{"compound": "a-GaZnO (Ga:Zn = 5:1)", "system": "Ga atom (neighbours O at 1.83, 1.86 and 1.88 Å; H at 1.57 Å; nearest metal Zn at 2.96 Å; 1.57 Å from the defect) at an O vacancy holding two H (charge +2; as one H on metal and a hydroxyl; the missing O was bonded to 2 Ga and 2 Zn; nearest metals Ga at 1.8 Å, Zn at 2.2 Å, Ga at 2.3 Å, Zn at 2.5 Å and Ga at 3.2 Å)", "method": "r²SCAN", "remark": "not checked against measurements; a learned potential made the glass; without the cell's charged background, about 0.2 eV higher per unit of positive charge; with the core hole its sign may differ", "ΔE_B(Ga 1s, initial state) with respect to the pristine-film Ga average [eV]": 0.19, "Ga 1s BE shift (initial state only, same atom, defective minus pristine) [eV]": 0.00}